DFT results

BFe4MoSi in #36
functional: DFT (PBE)
cell parameter a: 10.29 Å
b-axis lattice constant: 7.951 Å
lattice parameter c: 7.600 Å

Ba2SrV6O15 in C2
functional: PBE+U
cell parameter a: 17.05 Å
b-axis lattice constant: 4.013 Å
lattice parameter c: 9.107 Å
lattice angle β of the conventional cell: 104.1 degrees